First-principles data

* single Au adatom on 1 ML pseudomorphic Au/Ru(0001): r²SCAN+rVV10 (remark: this method missed its lab check on metal adatoms; the added element's arrangement is assumed) adatom adsorption energy, E_ads = E(slab+atom) − E(slab) − E(atom) -2.735 eV
* a single Ni adatom on monolayer MoS2: rev-vdW-DF2 (remark: the same calculation in r2SCAN+rVV10 missed its lab check on metal adatoms; the program warned about an electronic state) adatom adsorption energy, E_ads = E(slab+atom) − E(slab) − E(atom) -3.424 eV